Simulation summary

Crystal; Case; Functional; Remark; Result
(101)[010] symmetric tilt grain boundary in C11b WSi2; tension along z (GB normal) at 0 K, ε_xx = ε_yy = 0, 24-site bicrystal, min. width 3.2 Å, inter-GB distance 12 Å, ENCUT = 450 eV, ε_zz referred to the pure bicrystal length, σ_zz > 0 for tension; PBEsol; -; "σ_n at ε = 0% 0.5 GPa; σ_n at ε = 3% 13.0 GPa; σ_n at ε = 6% 23.0 GPa; σ_n at ε = 9% 30.5 GPa; σ_n at ε = 12% 35.6 GPa; σ_n at ε = 15% 38.4 GPa"
the Σ5 (310)[001] symmetric tilt grain boundary in bcc Mo; pulled along its normal at 0 K with the lateral lattice held, 52-site bicrystal 5.2 Å across at its narrowest with boundaries 13 Å apart, 450 eV cutoff, strain counted from the clean bicrystal's length, tension positive; PBEsol; -; "σ_n at ε = 0% -0.3 GPa; σ_n at ε = 3% 11.1 GPa; σ_n at ε = 6% 20.3 GPa; σ_n at ε = 9% 27.3 GPa; σ_n at ε = 10.5% 30.1 GPa; σ_n at ε = 11.25% 31.3 GPa"
interstitially C-doped Σ3 (111)[1-10] symmetric tilt GB in bcc W; 1 C atom per 0.17 nm² of GB, loaded normal to the GB at 0 K, lateral dimensions fixed, 30-site bicrystal, minimum width 4.5 Å, GB spacing 14 Å, strain relative to the clean bicrystal length, tension positive; PBEsol; a rearranged structure's, as it has already given way in part; "σ_n at ε = 18% 41.0 GPa; σ_n at ε = 21% 44.5 GPa; σ_n at ε = 24% 47.3 GPa; σ_n at ε = 27% 49.2 GPa"
fcc Cu Σ5(310)[001] symmetric tilt grain boundary with substitutional Te; 1 Te atom per 0.20 nm² of GB, loaded normal to the GB at 0 K, lateral dimensions fixed, 40-site bicrystal, minimum width 3.6 Å, GB spacing 12 Å, strain relative to the clean bicrystal length, tension positive; r2SCAN; not fully relaxed; "σ_n at ε = 15.75% 7.1 GPa; σ_n at ε = 16.5% 7.0 GPa; σ_n at ε = 18% 6.6 GPa"
Bi substituting for Al at the Σ7 (321)[-111] symmetric tilt grain boundary in fcc Al; 1 Bi atom per 0.30 nm² of GB, loaded normal to the GB at 0 K, lateral dimensions fixed, 52-site bicrystal, minimum width 4.9 Å, GB spacing 14 Å, strain relative to the clean bicrystal length, tension positive; r2SCAN; -; "σ_n at ε = 0% -3.2 GPa; σ_n at ε = 3% 0.0 GPa; σ_n at ε = 6% 2.1 GPa; σ_n at ε = 9% 3.9 GPa"
Σ3 (111)[1-10] symmetric tilt grain boundary in CsCl-type NiAl; tension along z (GB normal) at 0 K, ε_xx = ε_yy = 0, 32-site bicrystal, min. width 4.0 Å, inter-GB distance 14 Å, ENCUT = 450 eV, ε_zz referred to the pure bicrystal length, σ_zz > 0 for tension; RPBE; -; "σ_n at ε = 0% -0.1 GPa; σ_n at ε = 3% 6.9 GPa; σ_n at ε = 6% 12.1 GPa; σ_n at ε = 9% 15.7 GPa; σ_n at ε = 12% 18.0 GPa; σ_n at ε = 15% 19.7 GPa"
(10-12)[1-210] symmetric tilt grain boundary in hcp Ru; tension along z (GB normal) at 0 K, ε_xx = ε_yy = 0, 32-site bicrystal, min. width 2.7 Å, inter-GB distance 13 Å, ENCUT = 450 eV, ε_zz referred to the pure bicrystal length, σ_zz > 0 for tension; r2SCAN; not fully relaxed; "σ_n at ε = 13.5% 22.0 GPa; σ_n at ε = 15% 25.6 GPa"